r2SCAN+D3(BJ) predicts that Nb2SO3 in Pm, monoclinic (remark: doubtful: the cell and its end members may not have kept one structure) has a NbO2–NbS2 mixing energy (R3m endmembers as reference) of 19.45 meV/atom.

r²SCAN gives NbSO in Pm, monoclinic (remark: doubtful: it includes the strain energy of another functional's geometry) a NbO2–NbS2 mixing energy (R3m endmembers as reference) of 0.945 meV/atom.